Computed values

* trigonal Cs4Fe2O3Te2 (space group P-3m1): HSE06 hybrid DFT net moment 0.00 μB/atom
* cubic Sc3SnN (space group Pm-3m): r2SCAN meta-GGA net moment 0.00 μB/atom
* Cs2ZrSe3 (space group Cmcm): HSEsol net moment 0.00 μB/atom
* Li4SCl2 (space group I-42m): r2SCANh net moment 0.00 μB/atom
* CuBr2Cl4 (space group P-1): DFT (PBE) net moment 0.00 μB/atom
* orthorhombic Zr3Si2B4 (space group Immm): DFT (PBE) net moment 0.00 μB/atom
* orthorhombic TaReB (space group Cmcm): DFT (PBE) net moment 0.00 μB/atom
* NaSr2GdTe4 (space group I-4m2): r2SCAN+rVV10 net moment 0.00 μB/atom
* LiTiON (space group Imma): r2SCAN meta-GGA net moment 0.00 μB/atom
* rhombohedral Na2LiDyCl6 (space group R3): r2SCAN meta-GGA (remark: 4f moments left out) net moment 0.00 μB/atom
* monoclinic Na7Fe2S6 (space group C2/m): r2SCAN meta-GGA net moment 0.00 μB/atom
* orthorhombic GaSe (space group Pnnm): DFT (PBE) net moment 0.00 μB/atom
* orthorhombic LuBiO2Cl2 (space group Pmma): r2SCAN+rVV10 net moment 0.00 μB/atom
* monoclinic Mn2Hf3Ta2O13 (space group C2/m): DFT (PBE) net moment 0.00 μB/atom
* cubic MgZrRuIn (space group F-43m): r2SCAN meta-GGA net moment 0.00 μB/atom
* tetragonal KLaMn4P4 (space group P4/mmm): r2SCAN meta-GGA net moment 0.00 μB/atom
* KCrIBr2 (space group P4/mbm): r2SCAN+rVV10 net moment 0.80 μB/atom
* orthorhombic KCuI4 (space group Cmcm): r2SCAN+rVV10 net moment 0.00 μB/atom
* CsW2Cl7 (space group P42/mmc): r2SCAN+U+rVV10 net moment 0.00 μB/atom
* rhombohedral NaTlSe2 (space group R-3m): HSEsol net moment 0.00 μB/atom
* orthorhombic GdIrSi (space group Pnma): r2SCAN meta-GGA net moment 2.40 μB/atom
* orthorhombic Y2B3C5 (space group Amm2): DFT (PBE) net moment 0.00 μB/atom
* Na2ZrF6 (space group P-31m): DFT (PBE) net moment 0.00 μB/atom
* VFe5Si2 (space group P4/mmm): r2SCAN meta-GGA net moment 0.00 μB/atom
* orthorhombic ScNiB4 (space group Cmmm): DFT (PBE) net moment 0.00 μB/atom
* orthorhombic K2NiTe2 (space group Immm): r2SCAN+rVV10 net moment 0.00 μB/atom
* monoclinic TmNiO3 (space group P2_1/c): r2SCAN+U (remark: 4f moments left out) net moment 0.20 μB/atom
* triclinic TlRe3Se5 (space group P-1): r2SCAN+rVV10 net moment 0.00 μB/atom
* RbMgAs (space group P-6m2): r2SCAN+rVV10 net moment 0.00 μB/atom
* trigonal Sc2Pt3In (space group P-3m1): r2SCAN meta-GGA net moment 0.00 μB/atom
* Hf3Re3Si2C (space group P-62m): r2SCAN meta-GGA net moment 0.00 μB/atom
* trigonal Bi3GaPoTe4 (space group P3m1): r2SCAN+D4 net moment 0.00 μB/atom